Calculated properties

Formula & Case & Theory & Result \\
\hline
gaseous Al(NEtMe)3 & - & PBE0-D3(BJ) & r(Al-N) between the central atom and the ligand 1.780 angstrom; intrinsic atomic orbital (IAO) charge of the central Al atom 1.17 e; Q_Bader of the central Al 2.43 e \\
gas-phase reaction of AlH(CH₃)₂ with SiH₃N(CH₃)₂ to give AlH(N(CH₃)₂)(CH₃) and SiH₃CH₃ & - & ωB97X-D3(BJ) & d(Al–N) of the new bond in the first product 1.78 angstrom; Mayer bond order of the first product's new aluminum–nitrogen bond 1.17; Hirshfeld charge q(Al) in the first product 0.53 e; interatomic distance R(Si-C) of the newly created bond in the second product 1.87 angstrom; Si–C Mayer bond order in the second product (new bond) 1.10; charge on the silicon centre in the second product by Hirshfeld partitioning 0.31 e \\
gaseous Al(NMe2) & name: (dimethylamido)aluminium & ωB97X-D3(BJ) & Al–N distance 1.799 angstrom \\
gaseous Al(NH2)2⁻ & singlet, anion of: diamidoaluminium & ωB97X-D3(BJ) & distance from the aluminum centre to a ligand nitrogen atom 1.859 angstrom; N–Al–N interatomic angle 99 degrees \\